Q: What does DFT-LDA give for a nanosheet of BiSbTe₃ (with +3% equibiaxial strain applied in the sheet plane)?
A: The IP is 5.48 eV.

Q: What does GGA-PBEsol give for the (100) tetragonal AlSc₄N₅ surface (space group No. 87) (d_slab = 6.9 Å)?
A: The IP is 3.64 eV.

Task: estimate the GGA-PBE result for the (100) tetragonal Y₂ScInN₄ surface (space group No. 119) (d_slab = 4.8 Å).
Answer: IP 3.44 eV

Q: What does HSE give for the (010) orthorhombic Al₅P₂As₂Sb surface (space group No. 44) (d_slab = 8.1 Å)?
A: The IP is 5.35 eV.

Q: What does BLYP+D3 give for the (11-20) wurtzite SiC surface (7.7-Å-thick slab passivated with hydrogen)?
A: The IP is 5.03 eV.

Q: What does PBE+D3 give for the (010) orthorhombic Cd₂SnO₄ surface (d_slab = 14.9 Å)?
A: The IP is 5.90 eV.

Q: What does WC give for a (010) film of Ga2Se3 (about 12 Å thick)?
A: The IP is 5.24 eV.

Task: estimate the r²SCAN result for the (100) orthorhombic Cs₃Rb₃Cl₃IBr₂ surface (space group No. 35) (d_slab = 8.7 Å).
Answer: IP 5.27 eV

Task: estimate the HSE result for a nanosheet of tetradymite (Bi₂Te₂S) (space group No. 166) (number of layers: 1).
Answer: IP 5.84 eV

Task: estimate the PBE+D3(BJ) result for a nanosheet of monoclinic W₂Mo₂S₅Se₃ (space group No. 8) (number of layers: 1) (remark: doubtful).
Answer: IP 5.40 eV

Task: estimate the HSE result for a (11-20) film of ScAlN2 (about 9 Å thick ({110} on the underlying cubic axes)).
Answer: IP 4.42 eV

Task: estimate the GGA-PBE result for the (11-20) surface of MgZnSSe (space group P3m1) (10.1 Å film).
Answer: IP 6.04 eV

Task: estimate the GGA-PBE result for the (010) orthorhombic CdZnO₂ surface (space group No. 26) (d_slab = 12.1 Å).
Answer: IP 5.52 eV

Task: estimate the DFT-LDA result for a nanosheet of monoclinic Sn₂S₃Se (space group No. 8) (number of layers: 1) (remark: doubtful).
Answer: IP 6.46 eV

Task: estimate the r2SCAN+rVV10 result for the (010) surface of Ga2AlAsSb2 (space group Imm2) (8.6 Å film).
Answer: IP 4.92 eV

Q: What does HSE06@PBE give for a nanosheet of Zn₃PbSi₂Cl₁₈?
A: The IP is 8.63 eV.